Computed values

We ran optB88-vdW on Mn<sub>6</sub>CN<sub>2</sub> in P-31m (under 10 GPa pressure) and found that its density of states within about 0.2 eV of the Fermi level is 0.967 states/eV per atom, its spin polarisation near the Fermi level is 14.91 % and its largest spin moment on one atom is 1.644 μB.
We ran r²SCAN on Cu<sub>2</sub>PbS<sub>2</sub>Te in Imm2 (under 1.5 GPa pressure) (remark: doubtful: it relaxed to a cell whose proportions differ from the given one's by over 8%) and found that its density of states within about 0.2 eV of the Fermi level is 0.736 states/eV per atom.
When Mn<sub>2</sub>Rh<sub>3</sub>Ge in P-3m1 (under 6 GPa pressure) is calculated with r2SCAN+SOC, the density of states within about 0.2 eV of the Fermi level is 0.245 states/eV per atom, the largest spin moment on one atom is 3.852 μB and the largest orbital moment on one atom, in size is 0.013 μB.
When GeC in P-6m2 is calculated with MS2, the density of states within about 0.2 eV of the Fermi level is 0.347 states/eV per atom and the mean Fermi velocity is 10.32 10⁵ m/s.
When Mo4WAl in C2/m (+2% biaxial strain in the (001) plane) is calculated with HSEsol+SOC, the density of states within about 0.2 eV of the Fermi level is 0.420 states/eV per atom.
When Sc<sub>2</sub>CoGaGe in C2/m is calculated with LDA, the density of states within about 0.2 eV of the Fermi level is 0.698 states/eV per atom.
When Y2Co5P2 in P4/mmm (+3% biaxial strain in the (001) plane, other dimensions held) is calculated with HSE06, the density of states within about 0.2 eV of the Fermi level is 0.203 states/eV per atom, the spin polarisation near the Fermi level is 8.08 % and the largest spin moment on one atom is 1.913 μB.
We ran r²SCAN on Au<sub>3</sub>In<sub>2</sub> in P-3m1 and found that its density of states within about 0.2 eV of the Fermi level is 0.258 states/eV per atom.
When Ta<sub>3</sub>W<sub>3</sub>Cr<sub>2</sub> in Immm is calculated with HSE06, the density of states within about 0.2 eV of the Fermi level is 0.425 states/eV per atom.
We ran r²SCAN on Sr<sub>2</sub>Mo<sub>2</sub>CP<sub>2</sub> in C2/m and found that its density of states within about 0.2 eV of the Fermi level is 0.641 states/eV per atom.
When Ag7Cu2 in I4/mmm is calculated with BEEF-vdW, the density of states within about 0.2 eV of the Fermi level is 0.271 states/eV per atom.
We ran WC on ZrNb<sub>3</sub>Co in R3m and found that its density of states within about 0.2 eV of the Fermi level is 1.003 states/eV per atom.
When Pt2Si in P-62m (+6.75% shear strain between [1-100] and [0001]) is calculated with LDA, the density of states within about 0.2 eV of the Fermi level is 0.215 states/eV per atom.
We ran GGA-PBEsol on Zr<sub>2</sub>B<sub>3</sub> in Cmcm and found that its density of states within about 0.2 eV of the Fermi level is 0.389 states/eV per atom.
We ran HSE06 on W4Mo3 in R-3m and found that its density of states within about 0.2 eV of the Fermi level is 0.362 states/eV per atom.
When Lu<sub>3</sub>InC in Pm-3m ((110) biaxial strain, ε = -0.8%) is calculated with BLYP, the density of states within about 0.2 eV of the Fermi level is 0.144 states/eV per atom, the energy relative to the unstrained cell is 1.756 meV/atom and the mean in-plane stress, positive in tension is -1.581 GPa.